Formula  Symmetry  Method  Remark  Result
BaGe4O9  P321  DFT (r2SCAN)  signs depend on the cell's orientation  ions' part of the Pockels coefficient (r11) 0.29 pm/V; ions' part of the Pockels coefficient (r41) 0.29 pm/V
RbZn2(BO3)Cl2  R32  DFT (r2SCAN)  without LO-TO splitting  highest zone-center phonon 1262 cm-1
strontium vanadium fluoride (SrV2F12)  P-4m2  DFT (r2SCAN)  signs depend on the cell's orientation  second-harmonic coefficient (d31) -0.42 pm/V
calcium rhodium niobium oxide (Ca2RhNbO6)  P21/c  DFT (r2SCAN)  -  rms displacement along one axis at 0 K (Ca) 0.049 Å; rms displacement along one axis at 0 K (Rh) 0.029 Å; rms displacement along one axis at 0 K (Nb) 0.031 Å; rms displacement along one axis at 0 K (O) 0.056 Å